Calculated properties

Ba3Pd2Ge4 [C2/m]; r2SCAN meta-GGA; interband ε2 at 0.5 eV 37; interband ε2 at 0.75 eV 19; interband ε2 at 1 eV 12; interband ε2 at 1.25 eV 12; interband ε2 at 1.5 eV 15; interband ε2 at 2 eV 9.4